DFT results

| crystal | space group | system | theory | remark | result |
|---|---|---|---|---|---|
| trigonal Cl6Mo | P-31m | at 2 GPa | PBE0 | - | calculated smallest direct gap 2.434 eV |
| trigonal AuCaCuLa | P3m1 | - | r2SCAN meta-GGA | - | phonon-limited resistivity at 300 K 59.6 μΩ cm |
| monoclinic At6F3LaY2 | Cm | - | HSE06+D3(BJ) | - | bulk modulus 34 GPa |
| trigonal Ba2CdF6 | P-3m1 | - | r2SCAN+D4 | - | volume 15.8 Å³/atom |
| SiGe | P3m1 | - | LAK | - | volume 22.1 Å³/atom |
| cubic Li2PTl | Fm-3m | - | DFT (PBEsol) | - | volume 17.2 Å³/atom |
| rhombohedral ordered Sn0.6Si0.3Ge0.1 | R3m | at 4.5 GPa | r2SCAN meta-GGA | - | lowest optical phonon at the zone centre (negative if imaginary) 28.38 cm⁻¹ |
| Sr2Pd3O5 | Cmmm | - | DFT (PBEsol) | - | formation energy -1.36 eV/atom |
| cubic Au3CuSb4Sn4 | P-43m | - | DFT (PBEsol) | - | formation energy -0.04 eV/atom |
| In2PAs | P21/m | - | GFN1-xTB (tight binding) | - | shear modulus (Hill average) 15.29 GPa; Young's modulus (Hill average) 38.25 GPa; Poisson's ratio (Hill average) 0.251; Vickers hardness (empirical estimate) 2.309 GPa; longitudinal speed of sound in a polycrystal 3.039 km/s; transverse speed of sound in a polycrystal 1.752 km/s |
| rhombohedral ordered InP0.5Sb0.5 | R3m | - | HSE06 hybrid DFT | doubtful: it includes the strain energy of another functional's geometry | formation energy -0.22 eV/atom |
| VBiTe | Pmn21 | - | DFT (PBEsol) | not the ground state | volume 24.4 Å³/atom |